DFT results

monoclinic Na3Ca2PuO6 (C2/m, No. 12) by r2SCAN+U -> net spin moment 0.25 μ_B/atom
cubic Eu3SbBr3 (Pm-3m, No. 221) by r2SCAN+rVV10 -> net spin moment 3.00 μ_B/atom